Computed values

crystal & space group & system & method & result & lab value \\
\hline
Fe$_5$Ir & Cmmm, No. 65 & at 5 GPa & DFT-PBEsol & unit-cell parameter a 4.010 Å; b lattice parameter 8.583 Å; c-axis length 4.007 Å; volumetric mass density 11.35 g/cm³; average nearest-neighbor distance 2.440 Å; shortest Ir–neighbor distance in the first coordination shell 2.484 Å & - \\
Co$_7$RuTa$_4$ & P2/m, No. 10 & - & DFT-PBEsol & unit-cell parameter a 4.770 Å; b lattice parameter 4.717 Å; c-axis length 6.705 Å; volumetric mass density 13.62 g/cm³; average nearest-neighbor distance 2.473 Å; β angle of the conventional unit cell 90.78 ° & - \\
Ga$_3$Ge$_2$RuY$_3$ & P$\bar{6}$2m, No. 189 & - & DFT (r2SCAN) & unit-cell parameter a 6.974 Å; c-axis length 4.211 Å; volumetric mass density 6.761 g/cm³; average nearest-neighbor distance 2.747 Å & - \\
As$_5$In$_7$Sb$_2$ & R3m, No. 160 & - & DFT (r2SCAN) & unit-cell parameter a 4.413 Å; c-axis length 75.71 Å; volumetric mass density 5.549 g/cm³; average nearest-neighbor distance 2.676 Å & - \\
Ag$_5$Al$_4$ & Immm, No. 71 & +2.4% biaxial strain in the (010) plane & DFT (r2SCAN) & unit-cell parameter a 3.973 Å; b lattice parameter 8.455 Å; c-axis length 8.938 Å; volumetric mass density 7.160 g/cm³; average nearest-neighbor distance 2.805 Å; shortest Al–neighbor distance in the first coordination shell 2.814 Å & - \\
CaMgP$_4$Pb$_2$ & C2, No. 5 & - & DFT (r2SCAN) & unit-cell parameter a 8.809 Å; b lattice parameter 11.82 Å; c-axis length 6.229 Å; volumetric mass density 4.365 g/cm³; average nearest-neighbor distance 2.618 Å & - \\
hexagonal Si$_2$V & - & -1% uniaxial strain along [0001] & DFT (r2SCAN) & unit-cell parameter a 4.542 Å; c-axis length 6.259 Å; volumetric mass density 4.773 g/cm³; average nearest-neighbor distance 2.455 Å; shortest V–neighbor distance in the first coordination shell 2.473 Å; largest V–ligand distance in the first coordination shell 2.655 Å & unstrained Si2V (CrSi2 type, P6222): density = 4.71 g/cm³ (X-ray); unstrained Si2V (hexagonal, P6222): a = 4.571 Å \\
NbO$_8$ScTaY & P2, No. 3 & +1% uniaxial strain along [100] & DFT (r2SCAN) & unit-cell parameter a 5.035 Å; b lattice parameter 5.619 Å; c-axis length 5.166 Å; volumetric mass density 6.098 g/cm³; average nearest-neighbor distance 1.962 Å; shortest Y–neighbor distance in the first coordination shell 2.203 Å & - \\
Fe$_2$MnPd$_5$Pt$_2$ & P4mm, No. 99 & - & DFT-PBEsol & unit-cell parameter a 2.736 Å; c-axis length 18.75 Å; volumetric mass density 12.88 g/cm³; average nearest-neighbor distance 2.642 Å; shortest Fe–neighbor distance in the first coordination shell 2.600 Å; largest Fe–ligand distance in the first coordination shell 2.736 Å & - \\
Ni$_9$TiYZr & R3m, No. 160 & +2% biaxial strain in the (0001) plane & DFT (r2SCAN) & unit-cell parameter a 4.896 Å; c-axis length 23.11 Å; volumetric mass density 7.853 g/cm³; average nearest-neighbor distance 2.473 Å; shortest Ti–neighbor distance in the first coordination shell 2.748 Å; largest Ti–ligand distance in the first coordination shell 3.198 Å & - \\
Pb2Cd2SnSe5 & P-1 & at 2 GPa & DFT (r2SCAN) & unit-cell parameter a 7.234 Å; b lattice parameter 8.302 Å; c-axis length 9.340 Å; volumetric mass density 7.480 g/cm³; average nearest-neighbor distance 2.864 Å; shortest Sn–neighbor distance in the first coordination shell 2.890 Å & - \\
Cs$_2$K$_2$PSb$_3$Zn$_4$ & Cm, No. 8 & +0.8% uniaxial strain along [001] & hybrid DFT (HSE06) & unit-cell parameter a 23.92 Å; b lattice parameter 4.450 Å; c-axis length 7.793 Å; volumetric mass density 4.242 g/cm³; average nearest-neighbor distance 2.935 Å; shortest Cs–neighbor distance in the first coordination shell 3.840 Å & - \\
S & P3221 & at 1.5 GPa & HSE06+D3 & unit-cell parameter a 7.468 Å; c-axis length 4.299 Å; volumetric mass density 2.308 g/cm³; average nearest-neighbor distance 2.037 Å; shortest S–neighbor distance in the first coordination shell 2.034 Å; largest S–ligand distance in the first coordination shell 2.043 Å & S (S8 molecular solid, Fddd) at ambient pressure: density = 2.07 g/cm³ (298 K) \\
Co$_5$Ge & P$\bar{3}$m1, No. 164 & - & DFT (r2SCAN) & unit-cell parameter a 3.999 Å; c-axis length 4.910 Å; volumetric mass density 8.969 g/cm³; average nearest-neighbor distance 2.421 Å; shortest Ge–neighbor distance in the first coordination shell 2.445 Å; largest Ge–ligand distance in the first coordination shell 2.455 Å & - \\
InPd$_5$Zr$_4$ & P4/mmm, No. 123 & -1% uniaxial strain along [110] & DFT (r2SCAN) & unit-cell parameter a 3.337 Å; c-axis length 16.58 Å; volumetric mass density 9.100 g/cm³; average nearest-neighbor distance 2.851 Å; shortest Zr–neighbor distance in the first coordination shell 2.809 Å; largest Zr–ligand distance in the first coordination shell 3.362 Å & - \\
I$_2$O$_2$Sr$_2$Zn & C2/m, No. 12 & - & DFT-PBEsol & unit-cell parameter a 11.69 Å; b lattice parameter 4.127 Å; c-axis length 8.293 Å; volumetric mass density 5.197 g/cm³; average nearest-neighbor distance 2.411 Å; β angle of the conventional unit cell 122.8 ° & - \\